Calculated properties

Formula & Symmetry & System & Functional & Remark & Substitution energy [eV] \\
\hline
In2Ga3AlSb6 & P3m1 & substitutional Ge impurity at the Sb site (site 6 of 6), on 1 of 18 sublattice sites & DFT (LDA) & doubtful: it includes the strain energy of another functional's geometry & 0.6 \\
HfSe2 & P-3m1 & substitutional Sb impurity at the Se site, (0001)-oriented, in-plane biaxial strain of -3%, 1 of 18 sites doped & DFT (LDA) & doubtful: it includes the strain energy of another functional's geometry & 2.3 \\
Mg6S2Se3Te & P3m1 & substitutional Br impurity at the Se site (site 1 of 3), on 1 of 12 sublattice sites & WC & doubtful: it includes the strain energy of another functional's geometry & 1.5 \\
Zr2N & P42/mnm & substitutional Sn impurity at the Zr site, on 1 of 16 sublattice sites & DFT (r2SCAN) & - & 3.0 \\